Computed values

crystal & symmetry & theory & result \\
\hline
Ga₇P₅Sb₂ & R3m & DFT-PBEsol & lowest zone-center optical phonon frequency (negative if imaginary) 31.21 cm-1; directionally averaged lattice thermal conductivity κL at room temperature 19.22 W/m·K; phonon thermal conductivity perpendicular to the c-axis at room temperature 23.10 W/m·K; c-axis phonon thermal conductivity κph at room temperature 11.47 W/m·K; Tr(κL)/3 at room temperature with zero isotopic mass variance 19.86 W/m·K \\
sodium ruthenium lead oxide (NaRuPb₂O₆) & R3 & DFT-PBEsol & bulk modulus B 71 GPa \\